Calculated properties

1. F-43m InP host with tin incorporated at 3.12% of the phosphorus lattice positions (6.1×10²⁰ cm⁻³), ordered neutral dopants, r2SCAN+rVV10 lattice parameters of the pristine host, spin-orbit coupling neglected: LAK on r2SCAN geometries (remark: not checked against measurements; its carriers are neither clearly free nor bound; the valence band edge is ill-defined) computed centre of gravity of the minority-spin impurity band in the band gap above the top of the valence band 0.29 eV, computed lower edge of the spin-down (minority) in-gap impurity band relative to E_V 0.18 eV, computed highest energy of the dopant-induced gap band in the minority spin channel with respect to the VBM 0.42 eV, minority-spin in-gap impurity band filling 53 %, degree of localisation on Sn of the minority-spin impurity band in the gap 26 %, in-gap IB weight on the NN atoms of Sn (minority spin, ↓) 21 %